- (010)-oriented double perovskite NaLa2OsO6 surface, outermost layer O, subsurface O, from the bulk band edges: HSE06 ionisation energy 5.57 eV
- (110)-oriented tetragonal Sr2MgRhO6 surface (space group I4/m), outermost layer O, subsurface MgRhO2, from the bulk band edges: r2SCAN ionisation energy 6.07 eV
- (120)-oriented orthorhombic PtSnS surface (space group Pca2_1), outermost layer Pt, subsurface Sn2S2, from the bulk band edges: r2SCAN ionisation energy 5.28 eV
- CoPO3F·3H2O (space group P-1), (010) surface, ending in H over H and F, from the bulk band edges: HSE06 ionisation energy 6.21 eV